Simulation summary

Within r²SCAN+rVV10, Tl2MgZrSe4 in I-42m, No. 121 is found to have a formation energy per atom of -1.05 eV per atom. Within r²SCAN+rVV10, Cs2SbBrCl4 in I4mm is found to have a formation energy per atom of -1.70 eV per atom. LiCuHgCl4 in I-4, No. 82 was studied in r2SCAN, where its magnetic moment per atom equals 0.00 μ_B/atom. BaSrO2 in P4/nmm, No. 129 was studied in r2SCAN, where its D_calc equals 5.51 g/cm^3, its formation energy with respect to competing phases equals 28 meV/atom and its cohesive energy per atom equals 5.22 eV per atom.